Simulation summary

According to GGA-PBE, TiV₂Si₄Sb₂ (Cmcm) has a K_0 of 129 GPa.
At the r2SCAN+rVV10 level, molybdenum oxydichloride (C2/m) (remark: the magnetic order is undecided) shows a net spin moment of 0.00 Bohr magnetons per atom.
At the GGA-PBE level, ZrSi₂N₄ (Imma) shows an average volume per atom of 10.3 Å³ per atom.
According to r2SCAN+rVV10, TlTi2SbO6 (R3) has a modulus of rigidity of 27 GPa and an elastic modulus of 66 GPa.